First-principles data

Q: What does r2SCAN meta-GGA give for an O atom (neighbours Ga at 1.90 Å (which has 5 O), Ga at 1.91 Å (4 O), Ga at 1.92 Å (3 O); 3.11 Å from the defect) at an O vacancy (charge +1; the missing O was bonded to 3 Ga; nearest metals Ga at 1.7 Å, Ga at 2.7 Å, Ga at 2.7 Å, Ga at 3.2 Å and Ga at 3.3 Å) in amorphous In-Ga-O with In:Ga = 1:5 (remark: not checked against measurements; a learned potential made the glass; this form is never the stable one in HSE06)?
A: The isotropic ¹⁷O hyperfine coupling is -55.8 MHz, the principal ¹⁷O hyperfine value (smallest in size) is -47.1 MHz, the principal ¹⁷O hyperfine value (middle in size) is -47.3 MHz and the principal ¹⁷O hyperfine value (largest in size) is -73.1 MHz.

Task: estimate the ωB97M-V//r²SCAN+rVV10 result for trisilylamine adsorbed on Si(111), with one H on each top Si atom (coverage 0.87 per nm², intact) (remark: not checked against measurements).
Answer: adsorption energy (negative if bound) -0.45 eV

Task: estimate the PBE0-D3(BJ)/SMD//B3LYP-D4 with no outer waters result for the aqueous equilibrium [Ce(HO2)(H2O)6]²⁺ + HO2⁻ ⇌ [Ce(HO2)2(H2O)5]⁺ + H2O (ligand, in any protonation state: peroxide) (remark: the same calculation in ωB97M-V/SMD missed its lab check; the method's mean absolute error on like measurements is 8.8 log units).
Answer: log10 of the binding constant at 25 °C 10.4

Task: estimate the HSE06 ΔSCF on r²SCAN geometries result for a metal with a share of the trapped electrons at an O vacancy (charge 0) in amorphous Ga-Zn-O with Ga:Zn = 1:5 (remark: not checked against measurements; a learned potential made the glass).
Answer: core-level Zn 2p binding-energy shift (relative to its element's mean in the defect-free film, highest of 10 sites where that is Zn) 0.67 eV, scatter (1σ) of the core-level Zn 2p binding-energy shift (over 10 sites where that is Zn) 0.41 eV, core-level Zn 2p binding-energy shift (relative to its element's mean in the defect-free film, mean over the 3 sites where it's bonded to 2 O) 0.63 eV and core-level Zn 2p binding-energy shift (relative to its element's mean in the defect-free film, mean over the 7 sites where it's bonded to 3 O) 0.08 eV

Q: What does DD-r²SCAN give for a vacancy on the O sublattice adjacent to a B-on-Si substitution in low quartz (SiO2) (net spin 0 μB at charge +1 and 1 μB at charge 0, in a metastable form at charge 0) (remark: one vibration describes it poorly; from an extrapolated curve; such values missed their lab check)?
A: The Huang Rhys factor (charge 0, from the geometry of charge +1) is 220.

Task: estimate the rev-vdW-DF2 result for Si(OEt)4 adsorbed on bare Ru(0001) (coverage 0.99 per nm², intact) (remark: the same calculation in r2SCAN+rVV10 missed its lab check).
Answer: adsorption energy (negative if bound) -1.61 eV

Task: estimate the RPBE + defect scattering theory result for a Ni-on-Nb substitution in Al-Nb compound Al3Nb [I4/mmm] (D022 structure) (remark: not checked against measurements; only the initial slope, as a whole at.% may add far less).
Answer: residual resistivity in the dilute limit (averaged over directions) 90.4 μΩ cm per at.%

Task: estimate the optB88-vdW//rev-vdW-DF2 result for Ni(PF3)2 adsorbed on Ni-terminated δ-Ni2Si(100) (axes b < a < c) (remark: the same calculation in rev-vdW-DF2 missed its lab check; some starts fell apart, so it may be short-lived).
Answer: formation energy (against Ni(s), HF(g), PH3(g) and H2(g)) -5.26 eV

Q: What does ωB97M-V/SMD//B3LYP-D4 give for the second intermediate in the aqueous cleavage of the Si-N bond of Si(NHSiH3)2F-NHSiH3 (a cluster model of silicon nitride) by HF with H3O⁺ (3 further explicit waters, etchant at 1 mol/L, its parts already together, associative path; at this point: adduct)?
A: The Si-N Wiberg bond order (bond to the leaving group) is 0.80, the intrinsic atomic orbital charge on the central Si is 1.83 e and the intrinsic atomic orbital charge on the leaving N is -1.17 e.

Task: estimate the one-shot HSE06 on r²SCAN+rVV10 orbitals and geometries result for an isolated ZnO(11-20) slab of 10 cation planes built from the P6_3mc wurtzite phase (with 1 × (O replaced by NH) on each face per 29 Å² cell) (remark: not checked against measurements; sensitive to the arrangement of H).
Answer: change in ionisation energy from the bare film (from the bulk band edge, mean of both faces) -0.84 eV

Q: What does CCSD(T)//PBE0-D3(BJ) give for the gas-phase reaction GeH3(vinyl) → GeH2 + C2H4 (remark: not checked against measurements)?
A: The activation enthalpy at 298 K (one step) is 235.7 kJ/mol.

Q: What does HSE06+rVV10 on r²SCAN+rVV10 geometries give for single Ag atom on suspended monolayer h-BN with a B monovacancy, 6% biaxial tension applied (where it lands, in a periodic sheet of 71 atoms)?
A: The highest filled level relative to the vacuum (on the atom's side) is -6.52 eV and the lowest empty level relative to the vacuum (on the atom's side) is -4.27 eV.

Q: What does scalar-relativistic r²SCAN give for an isolated system of one neutral argon atom and one neutral chromium atom (lowest electronic state found, spin-unrestricted)?
A: The expectation value of S² (0.2 Å apart) is 0.00, the expectation value of S² (0.25 Å apart) is 2.02, the expectation value of S² (0.3 Å apart) is 2.01, the expectation value of S² (0.35 Å apart) is 2.02, the expectation value of S² (0.4 Å apart) is 0.00 and the expectation value of S² (0.45 Å apart) is 0.00.

Q: What does scalar-relativistic PBE0 give for an isolated system of one neutral magnesium atom and one neutral iron atom (lowest electronic state found, relative to the separate atoms) (remark: not checked against measurements)?
A: The interaction energy (1.6 Å apart) is 5.241 eV, the interaction energy (1.8 Å apart) is 2.376 eV, the interaction energy (2 Å apart) is 0.895 eV, the interaction energy (2.2 Å apart) is 0.187 eV and the interaction energy (2.4 Å apart) is -0.084 eV.

Q: What does RPBE-D3//r²SCAN+rVV10 give for OH on 4H-polytype SiC(0001) whose top Si atoms each carry one H (coverage 1.02 per nm², reacted: OH2 (with H from the surface, unbound)) (remark: not checked against measurements; other products may be lower)?
A: The reactive adsorption energy from the gas (negative if exothermic) is -1.49 eV.

Q: What does a mean-field microkinetic model on rev-vdW-DF2 (worse than guessing on published processes) give for thermal ALD of TiSi2 on Si-terminated C54-TiSi2(111) from Ti(CH3)2Cp2, then SiH3N(CH3)2 (doses: 10 Pa for 2 s then 100 Pa for 10 s, with 5 s purges) (remark: this model missed its lab check; the model has no sink for the precursor's carbon, so any that stays limits growth; saturation is unsure, as dense layers rebuild the surface; no growth of TiSi2, with solid SiC favoured; that may be false, as this functional puts deposition too far uphill; not yet steady)?
A: The net Si growth per cycle (400 °C) is 0.00 atoms/nm² and the net Ti growth per cycle (400 °C) is 0.00 atoms/nm².

Task: estimate the r2SCAN meta-GGA result for an O atom (bonded to 2 In and 2 Zn at 1.96 to 2.18 Å) in amorphous In-Ga-Zn oxide (In:Ga:Zn = 5:1:3) (defect-free, quenched sample 1) (remark: such values missed their lab check; a learned potential made the glass).
Answer: quadrupole coupling C_Q of ¹⁷O -2.40 MHz and field-gradient asymmetry η 0.82

Task: estimate the HSE06 hybrid DFT result for a Si dangling bond (backed by two C and one N) near the interface of nitrided SiO2 on 4H-SiC(11-20) (0.6 Å into the 4H-SiC from interface 1, total charge 0, reaction: Si-H + NH3 → Si-NH2 + H2) (remark: one path at one site in one model; not checked against measurements).
Answer: energy of the initial state relative to the neutral passivated site alone and NH3 in the gas 0.98 eV and energy of the final state relative to the neutral passivated site alone and NH3 in the gas 0.34 eV

Task: estimate the r2SCAN meta-GGA result for antipolar orthorhombic (Pbca) HfO2 doped with 6.25 cat.% Sm, charge-compensated by oxygen vacancies on 1.56% of the O sites (stress-free, one quasi-random Hf30Sm2O63 cell) (remark: not checked against measurements).
Answer: energy relative to the polar Pca21 phase -11.8 meV per formula unit

Task: estimate the transition-state theory with Eckart tunneling on r²SCAN-D4//ωB97X-D3(BJ) result for the gas-phase reaction Al(CH3CH(CH3)O)(CH3)2 + Si(NH2)4 → Al(NHSi(NH2)3)(CH3CH(CH3)O)(CH3) + CH4 (second reactant: a molecular model of an amino group; surface modeled: silicon nitride) (remark: not checked against measurements).
Answer: log10 of the rate constant in cm³ molecule⁻¹ s⁻¹ (100 °C, high-pressure limit) -15.6, log10 of the rate constant in cm³ molecule⁻¹ s⁻¹ (200 °C, high-pressure limit) -15.8, log10 of the rate constant in cm³ molecule⁻¹ s⁻¹ (300 °C, high-pressure limit) -15.9 and log10 of the rate constant in cm³ molecule⁻¹ s⁻¹ (400 °C, high-pressure limit) -15.9

Task: estimate the r²SCAN+rVV10//rev-vdW-DF2 result for an adlayer of atomic C on Ir(111) (1.03 nm² cell).
Answer: mean formation energy per adsorbate (1.0 per nm², against CH4(g) and H2(g)) 1.40 eV, mean formation energy per adsorbate (3.9 per nm², against CH4(g) and H2(g)) 1.58 eV, mean formation energy per adsorbate (5.8 per nm², against CH4(g) and H2(g)) 1.82 eV, mean formation energy per adsorbate (6.8 per nm², against CH4(g) and H2(g)) 1.94 eV, mean formation energy per adsorbate (7.8 per nm², against CH4(g) and H2(g)) 2.09 eV and mean formation energy per adsorbate (9.7 per nm², against CH4(g) and H2(g)) 2.37 eV

Q: What does GGA-PBEsol give for KTaO3 in its perovskite form ((001) film at +2% biaxial strain, space group Amm2, pseudocubic axes a ≤ b) (remark: not checked against measurements; the cell is polar, so this may be a frozen ferroelectric's response; the soft mode is very sensitive to the pseudopotentials)?
A: The ionic polarization from formal charges is 20.4 μC/cm².

Task: estimate the PBEsol on r²SCAN geometries result for Ti migration by the vacancy mechanism in TaSi2 [P6222] (on Ta's site, paired with a vacancy of Ta) (remark: not checked against measurements; an upper bound; activation energies built on it missed their lab check).
Answer: migration barrier (along [001]) 5.56 eV, upper bound on the migration barrier (in all three dimensions) 5.60 eV and top of the highest hop in which the guest moves (above the lowest guest-vacancy pair) 4.57 eV

Task: estimate the ωB97M-V//ωB97X-D3(BJ) result for the gas-phase ion-pair formation e⁻ + Hguan → (CH3)2NC(NH)NCH(CH3)2⁻ + iPr⁺ + e⁻ (parent molecule: N,N'-diisopropyl-N'',N''-dimethylguanidine) (remark: not checked against measurements).
Answer: thermochemical threshold energy at 0 K 8.48 eV

Task: estimate the CCSD(T)//ωB97X-D3(BJ) result for the splitting of a free SiH3Cl molecule into neutral SiH2Cl and H fragments (remark: not checked against measurements).
Answer: bond dissociation energy at 0 K 3.90 eV

Q: What does DD-r²SCAN give for a Cr-on-Zr substitution in monoclinic ZrO2 [P21/c] (net spin 2 μB at charge 0 and 3 μB at charge -1) (remark: the host also self-traps holes; such values missed their lab check)?
A: The vertical emission energy if radiative (hole capture at charge -1) is 0.56 eV and the vertical photoionization energy (hole release from charge 0) is 3.01 eV.

Task: estimate the r2SCAN meta-GGA result for LiNbO3 (lithium niobium oxide) [R3c] (LiNbO3-type structure, in tension along [2-1-13], other stresses relaxed).
Answer: distance between the Nb-O neighbours that the load stretches most (at 0% tensile strain) 2.135 Å, distance between the Nb-O neighbours that the load stretches most (at 1% tensile strain) 2.165 Å, distance between the Nb-O neighbours that the load stretches most (at 2.5% tensile strain) 2.218 Å, distance between the Nb-O neighbours that the load stretches most (at 5% tensile strain) 2.317 Å, distance between the Nb-O neighbours that the load stretches most (at 7.5% tensile strain) 2.444 Å and distance between the Nb-O neighbours that the load stretches most (at 8.8% tensile strain) 2.514 Å

Q: What does LAK on r²SCAN geometries give for a Ga atom (bonded to 4 O; 3.20 Å from the defect) at an O vacancy holding one H (charge -1; as H on metal; the missing O was bonded to 3 In and 1 Zn; nearest metals Zn at 1.6 Å, In at 2.0 Å, In at 2.3 Å, In at 2.5 Å and Ga at 3.6 Å) in amorphous form of InGaZnO4 (remark: such values missed their lab check; a learned potential made the glass; metals trap two of the electrons, and in HSE06 such forms are almost never as stable as charge +1)?
A: The quadrupole coupling C_Q of ⁷¹Ga is -12.1 MHz.

Q: What does RPBE//r²SCAN+rVV10 give for the reaction N-H* + SiH2(NEt2)2 → N-SiH(NEt2)2* + H2 (first ligand exchange) on β-Si3N4(0001) terminated with 6.0 NH2 and 6.0 NH groups per nm² (1.50 nm² cell) (remark: r2SCAN+rVV10 missed its lab check on barriers)?
A: The activation barrier (from the adsorbed state) is 1.74 eV, the transition-state energy (relative to the separated reactants) is 2.30 eV, the reverse barrier (from the adsorbed products) is 1.78 eV and the overall barrier (largest rise from any state to a later one, desorption included) is 2.30 eV.

Q: What does r²SCAN+rVV10 give for NaCl-type Al0.67Sc0.33N with La substituting 8.33% of the cations (stress-free, one quasi-random Al28Sc16La4N48 cell)?
A: The mean Bader charge of Al is 2.50 e, the mean Bader charge of Sc is 1.89 e, the mean Bader charge of La is 1.77 e and the mean Bader charge of N is -2.24 e.

Q: What does r2SCAN meta-GGA give for Zr substituting for Ni at the Σ9 (221)[1-10] symmetric tilt grain boundary in CsCl-type NiAl (one Zr atom per 0.25 nm² of boundary, pulled along its normal at 0 K with the lateral lattice held, 56-site bicrystal 4.0 Å across at its narrowest with boundaries 14 Å apart, strain counted from the clean bicrystal's length, tension positive) (remark: a lower structure of the boundary may exist)?
A: The normal stress (at 0% strain) is -9.9 GPa, the normal stress (at 3% strain) is -1.5 GPa, the normal stress (at 6% strain) is 5.4 GPa, the normal stress (at 9% strain) is 10.4 GPa, the normal stress (at 12% strain) is 13.9 GPa and the normal stress (at 15% strain) is 15.9 GPa.

Task: estimate the optB88-vdW//rev-vdW-DF2 result for SiF3 surface species on a Mo5Si3(110) slab with silicon termination (remark: the same calculation in rev-vdW-DF2 missed its lab check).
Answer: formation energy (against HF(g), SiH4(g) and H2(g)) -4.87 eV